Computed values

GGA-PBEsol predicts that half-Heusler TiPdGe (under biaxial strain of +0.75% in the (110) plane) has a strain energy per atom of 1.437 meV atom⁻¹ and a mean biaxial stress (tension positive) of 1.802 GPa.

r²SCAN gives magnesium hexafluorostannate (space group R$\bar{3}$, rhombohedral) a calculated energy gap of 4.75 eV.

MACE-MPA-0+D3(BJ) (machine-learned potential) gives Mg$_2$Ge$_2$PBiAs$_2$ (space group C2, monoclinic) an E$_{form}$ of -0.13 eV atom⁻¹.

HISS predicts that HgGe$_2$Sn$_2$Te$_5$ (space group Imm2, orthorhombic) (remark: doubtful: this method may have relaxed the cell to another structure than the given one) has a density of electronic states g(E) within roughly 0.2 eV on either side of the Fermi level of 0.176 states/eV per atom.

GGA-PBEsol predicts that intermetallic Cu$_7$Al (space group P$\bar{6}$m2, hexagonal) (using the Zn$_7$Al cell parameters) has a density of electronic states g(E) within roughly 0.2 eV on either side of the Fermi level of 0.312 states/eV per atom.

revPBE0 gives SnGeHfO$_6$ (space group P312, trigonal) a volume per atom of 11.2 Å3/atom.

PET-OMat-S+D3(BJ) (machine-learned potential) predicts that Al$_3$AsSb$_2$ (space group I$\bar{4}$m2, tetragonal) ([001] axis strained uniaxially by -3%) has a volume per atom of 26.6 Å3/atom.

AM05 gives MgCdSSe (space group P3m1, trigonal) (under 3 GPa pressure) a directionally averaged hole effective mass (harmonic mean) of 0.455 m₀.

GGA-PBEsol predicts that FePt3 (space group I4/mmm) (remark: without LO-TO splitting) has a highest phonon wavenumber at q = 0 (without LO–TO splitting) of 194 cm-1.

GGA-PBEsol gives TiPtNiZn (space group I-4m2) a (ρλ)_avg over directions of 58.02 10⁻¹⁶ Ω m², a (ρλ)_ab of 54.33 10⁻¹⁶ Ω m², a ρ × λ parallel to the c axis of 67.12 10⁻¹⁶ Ω m² and a polycrystalline Poisson's ratio ν (Hill average) of 0.349.

DSH gives K2MoF5 (space group P4/mmm) (remark: not the ground state) a maximum site-projected spin moment of 2.657 Bohr magnetons.

EAM (force field) gives intermetallic TaPt$_5$ (space group C2/m, monoclinic) (under biaxial strain of +1.5% in the (001) plane) a volume per atom of 15.7 Å3/atom.